First-principles data

| crystal | case | theory | remark | result |
|---|---|---|---|---|
| isolated O2 molecule on unsupported graphene with a V6 pore (one hexagon removed) lined by 6 O atoms in place of C | - | RPBE-D3(0) on r2SCAN+rVV10 geometries | r2SCAN+rVV10 missed its lab check on the few such cases measured; partly strain, at r2SCAN+rVV10's lattice constant | saddle-point energy for passage through the sheet, referenced to the gas phase 0.129 eV; barrier to pass through the sheet from its deepest physisorption well 0.221 eV; maximum energy along the penetration path relative to the in-pore well 0.219 eV |
| one CO2 molecule on free-standing monolayer h-BN with a ten-atom hole (two fused rings) whose 8 rim atoms each carry one H | the relaxed defect's two sides differ, and one is called the upper | rev-vdW-DF2 on r2SCAN+rVV10 geometries | r2SCAN+rVV10 missed its lab check on the few such cases measured; partly strain, at r2SCAN+rVV10's lattice constant | saddle-point energy for passage through the sheet, referenced to the gas phase 0.032 eV; barrier to pass through the sheet from its physisorption well on the upper side 0.233 eV |